1. BaSrCdSb2 (space group Cmc21): r2SCAN energy of formation -1.1 eV per atom
2. AlB2-type NbB2 (space group P6/mmm), +2.4% shear strain between [11-20] and [0001]: MACE-MPA-0 (machine-learned potential) lowest optical phonon at the zone centre (negative if imaginary) 344.9 cm⁻¹
3. BeAg2SnS4 (space group I-4): B1WC calculated smallest direct gap 1.999 eV
4. Ti2In (space group Cmcm), -2.25% biaxial strain in the (001) plane: r2SCAN lattice constant a 3.063 Å, lattice constant b 14.22 Å, lattice constant c 4.894 Å, density 6.560 g/cm³, mean distance to the nearest neighbour 2.751 Å, shortest distance from In to its first shell of neighbours 2.820 Å